Simulation summary

| compound | case | method | remark | onset of the O K-edge absorption (where the cross-section reaches 0.25 Mb) [eV] | centroid of the O K-edge absorption (over 528 to 548 eV) [eV] | peak energy of the O K-edge absorption (1st of 4 peaks) [eV] | peak energy of the O K-edge absorption (2nd of 4 peaks) [eV] | peak energy of the O K-edge absorption (3rd of 4 peaks) [eV] | peak energy of the O K-edge absorption (4th of 4 peaks) [eV] |
|---|---|---|---|---|---|---|---|---|---|
| amorphous InGaZnO$_4$ generated with a cooling rate of 3 K/ps | O atom (neighbours Ga at 1.82 Å (which has 4 O), Ga at 1.86 Å (4 O), In at 2.23 Å (6 O)), defect-free, quenched sample 4, 1 eV broadening, energy scale calibrated to ZnO's measured peak | r2SCAN with a full core hole | such values missed their lab check; a learned potential made the glass | 532.23 | 538.71 | 535.2 | 537.3 | 538.4 | 545.4 |